Calculated properties

AgCuF$_{8}$Ni$_{2}$(001) in Cmmm, #65 (terminated by a half layer of AgF$_{2}$, with Ni beneath) was studied in r2SCAN meta-GGA, where its surface energy equals 0.62 J/m².
Within r2SCAN meta-GGA, CGa$_{2}$V$_{6}$(101) in I4/mmm, #139 (V-terminated, with V$_{2}$Ga beneath) is found to have a surface energy of 2.49 J/m².
Within r2SCAN meta-GGA, NiSi$_{2}$(001) in Cmce, #64 (terminated by a half layer of Si, with Si beneath) is found to have a surface energy of 1.48 J/m².
The (201) surface of NdHO in P4/nmm (ending in H3O3 over HO) was studied in r2SCAN meta-GGA, where its surface energy equals 0.73 J/m².
S$_{4}$Ti$_{3}$(30$\bar{3}$1) in P6$_{3}$/m, #176 (terminated by S (out of TiS$_{2}$), with TiS (out of TiS$_{2}$) and S beneath) was studied in r2SCAN meta-GGA, where its surface energy equals 0.82 J/m².
Within r²SCAN+U, Mo$_{2}$O$_{16}$P$_{4}$Sr(001) in P2$_{1}$/c, #14 (O-terminated, with O, P and O beneath) is found to have a surface energy of 0.82 J/m².
Within r²SCAN+rVV10, Te(11$\bar{2}$0) in R$\bar{3}$, #148 (Te-terminated, with Te and Te beneath) is found to have a surface energy of 0.29 J/m².
C$_{11}$H$_{10}$Cl$_{2}$CuIN$_{2}$S$_{2}$(010) in P$\bar{1}$, #2 (HCl-terminated, with H beneath) was studied in r²SCAN+rVV10, where its surface energy equals 0.20 J/m².